Calculated properties

CaPd2Al5 (space group Immm) | DFT (r2SCAN) (remark: metallic, and in good metals electrons carry most of the heat) | bulk-to-shear modulus ratio 2.04 | longitudinal sound velocity vL 5.78 km/s | sound velocity vT (shear mode) 3.15 km/s | average sound velocity 3.51 km/s | θD 397 K | lower limit of lattice thermal conductivity 0.97 W/(m·K)
CoRh2Zn (space group P4/mmm) | DFT (r2SCAN) (remark: metallic, and in good metals electrons carry most of the heat) | bulk-to-shear modulus ratio 2.42 | longitudinal sound velocity vL 5.56 km/s | sound velocity vT (shear mode) 2.87 km/s | average sound velocity 3.21 km/s | θD 405 K | lower limit of lattice thermal conductivity 1.1 W/(m·K)
C11H10CuN4O5 (space group P-1) | r2SCAN+rVV10 | main component Vzz of the EFG tensor at Cu -12.1 ×10²¹ V/m² | ηQ(Cu) 0.24 | magnitude of the Cu quadrupole coupling constant 64.4 MHz | Cu NQR frequency ν_NQR (highest line) 32.5 MHz
Ce3CmZr4O14 (space group R-3m) | hybrid DFT (HSE06) | calculated bandgap energy 3.08 eV
Ni3Al7 (space group Im-3m) | DFT (r2SCAN) (remark: metallic, and in good metals electrons carry most of the heat) | bulk-to-shear modulus ratio 1.68 | longitudinal sound velocity vL 7.32 km/s | sound velocity vT (shear mode) 4.21 km/s | average sound velocity 4.68 km/s | θD 573 K | lower limit of lattice thermal conductivity 1.5 W/(m·K)
Mg3RhPd2Ga3 (space group P-62m) | DFT (r2SCAN) | optical reflectivity R at 450 nm 49 % | optical reflectivity R at 550 nm 60 % | optical reflectivity R at 633 nm 66 % | optical reflectivity R at 650 nm 68 %
RbK2YCl6 (space group R3) | hybrid DFT (HSE06) | calculated bandgap energy 6.79 eV
Na4BaP2 (space group R-3m) | r2SCAN+rVV10 | convex hull distance ΔE_hull 19 meV atom⁻¹ | cohesive energy (E_coh) 2.65 eV/atom | theoretical density 2.77 g/cm³